Computed values

At the r²SCAN level, La7Sn (Fm-3m) shows a 5d orbital population per La atom (occupied states) of 2.3, an occupied La 5d band centre relative to E<sub>F</sub> of -0.98 eV, a 4f orbital population per La atom (occupied states) of 0.1, an occupied La 4f band centre relative to E<sub>F</sub> of -0.60 eV, a 5s orbital population per Sn atom (occupied states) of 1.4 and an occupied Sn 5s band centre relative to E<sub>F</sub> of -6.84 eV.
According to r²SCAN, Y4Ir3Cu (P4/mmm) has a Bader partial charge averaged over Y sites of 1.66 e, a Bader partial charge averaged over Ir sites of -1.90 e and a Bader partial charge averaged over Cu sites of -0.94 e.
At the r²SCAN with spin–orbit coupling level, KNaCdO<sub>2</sub> (C2/m, #12) shows a spin splitting ΔE<sub>VB</sub> of 0.00 meV, an α (VB spin splitting) of 0.00 eV Å, a magnitude of the conduction-band spin splitting of 0.00 meV and a conduction-band spin-splitting constant α of 0.00 eV Å.
At the r²SCAN+U level, Sr<sub>2</sub>Cu<sub>3</sub>O<sub>4</sub>Cl<sub>2</sub> (I4/mmm, #139) shows a μ_0M_s of 0.062 T.